- monoclinic hafnia, S–S defect pair (S_O–S_O), lowest formation energy configuration for each q: DD-r2SCAN (remark: not checked against measurements) (0/-) defect level above the top of the valence band 6.04 eV, pressure coefficient of the (0/-1) transition level relative to the valence band maximum 32 meV/GPa, linear pressure coefficient of E_CBM − ε(0/-1) -24 meV/GPa
- monoclinic zirconium dioxide (P21/c, no. 14), Zr-site Au (Au_Zr), spin-polarized, total moment 0 μB at charge state -1 and 1 μB at charge state -2: HSE06 (-/2-) defect level above the top of the valence band 3.31 eV, (-/2-) defect level below the bottom of the conduction band 1.98 eV
- monoclinic arsenic selenide (P21/c, no. 14), As-site vanadium, site 4e (3 × Se, mean bond length 2.42 Å): r2SCAN+rVV10 with HSE06 band edges (remark: less sure for a partly filled d or f shell; this method missed its lab check) (+/0) defect level above the top of the valence band 0.56 eV, (+/0) defect level below the bottom of the conduction band 1.44 eV, (0/-) defect level above the top of the valence band 1.35 eV, (0/-) defect level below the bottom of the conduction band 0.65 eV
- rhombohedral BTO, Pt at an interstitial site (Pt_i): r2SCAN with HSE06 band edges (remark: a lower state may be missing; spin-orbit coupling matters here, and is left out; less sure for a partly filled d or f shell; the host's gap is unsure) (4+/3+) defect level above the top of the valence band 0.72 eV, (4+/3+) defect level below the bottom of the conduction band 3.24 eV, (3+/2+) defect level above the top of the valence band 1.03 eV, (3+/2+) defect level below the bottom of the conduction band 2.93 eV
- an extra Ni atom in amorphous La2O3, mean over cells' lowest sites: HSE06 on r2SCAN geometries (remark: not checked against measurements; a learned potential made the glass; charge or spin leaves the guest in some cells) (+/0) defect level above the top of the valence band 3.42 eV
- 4H-silicon carbide, O–vacancy defect pair (O_C–Va_C), at the h site of C and the k site of C, spin moment 0 μB in charge state +2 and 1 μB in charge state +1: HSE06 (2+/+) defect level above the top of the valence band 1.29 eV, (2+/+) defect level below the bottom of the conduction band 1.85 eV
- Ga_i in amorphous Y2O3, lowest-energy site per supercell, averaged over supercells: r²SCAN (remark: not checked against measurements; a learned potential made the glass; a charge between them is left out, as it didn't stay on the guest) (3+/+) defect level above the top of the valence band 2.70 eV
- F on S's site beside a vacancy of S in the same plane in free-standing monolayer 2H-WS2: rev-vdW-DF2 (remark: such values missed their lab check) (+/0) defect level above the top of the valence band 0.71 eV, (+/0) defect level below the bottom of the conduction band 1.16 eV, ε(+1/0) vs. vacuum -5.22 eV, (0/-) defect level above the top of the valence band 1.57 eV, (0/-) defect level below the bottom of the conduction band 0.30 eV, ε(0/-1) vs. vacuum -4.36 eV
- low quartz (silica), As–S defect pair (As_Si–S_O), lowest formation energy configuration for each q: HSE06 (remark: not checked against measurements) (0/-) defect level above the top of the valence band 4.28 eV, pressure coefficient of the (0/-1) transition level relative to the valence band maximum -1 meV/GPa, linear pressure coefficient of E_CBM − ε(0/-1) 106 meV/GPa
- Cl adatom defect in free-standing monolayer BiOCl: r2SCAN+rVV10 (remark: the carrier is lower when delocalised; such values missed their lab check) (-/2-) defect level above the top of the valence band 3.91 eV, (-/2-) defect level below the bottom of the conduction band -0.71 eV, ε(-1/-2) vs. vacuum -3.80 eV
- beta-gallium(III) oxide, Ca–Li defect pair (Ca_Ga–Li_Ga), lowest formation energy configuration for each q: r²SCAN (remark: not checked against measurements) (0/-) defect level above the top of the valence band 0.73 eV, pressure coefficient of the (0/-1) transition level relative to the valence band maximum -14 meV/GPa, linear pressure coefficient of E_CBM − ε(0/-1) 59 meV/GPa
- bixbyite yttria, Si–Zr defect pair (Si_Y–Zr_Y), lowest formation energy configuration for each q: r²SCAN (remark: its two charges lie on unlike sites or axes; not checked against measurements) (0/-) defect level above the top of the valence band 4.28 eV, pressure coefficient of the (0/-1) transition level relative to the valence band maximum 55 meV/GPa, linear pressure coefficient of E_CBM − ε(0/-1) -28 meV/GPa